| compound | system | theory | remark | result |
|---|---|---|---|---|
| dimerized silicon (100)-(2×1) with one Si–H bond per dimer atom | reaction Si-H* + Si2Cl6 → Si-Cl* + SiH(SiCl3)Cl2 (ligand's swap with surface hydrogen; SiCl3 = trichlorosilyl), 1.18 nm² cell | rev-vdW-DF2//r²SCAN+rVV10 | not checked against measurements | ΔE_ads of the pre-reaction complex (negative when bound) -0.52 eV; ΔE from infinitely separated reactants to infinitely separated products -0.01 eV; energy change on going from infinitely separated reactants to surface-bound products, before any desorb -0.44 eV; desorption energy E_des of the gaseous product 0.42 eV |
| hydroxylated α-cristobalite SiO₂(101) with 4.9 single silanols per nm² | reaction O-WCl4* + AlMe3 → O-WMeCl3* + AlMe2Cl (ligand swap with a co-reactant; following O-H* + WCl5 → O-WCl4* + HCl; the grafted W is bonded to one O and one OH of the surface), 1.63 nm² cell | r²SCAN+rVV10 | not checked against measurements | adsorption energy of the reactant before it reacts (negative values mean binding) -1.07 eV; reaction energy after desorption of the gaseous product, relative to the separated reactants -0.60 eV; energy of the separated products relative to the separated reactants, at the best site found -0.68 eV; reaction energy excluding product desorption (separated reactants to adsorbed products) -1.97 eV; E_des of the gaseous product 1.37 eV |